Simulation summary

orthorhombic tridymite (silicon(IV) oxide) (C222_1) by RPBE (remark: doubtful: it includes the strain energy of another functional's geometry) → formation energy -2.66 eV/atom [lab value: SiO2 (phase not stated): formation enthalpy -910.9 kJ/mol (298 K)]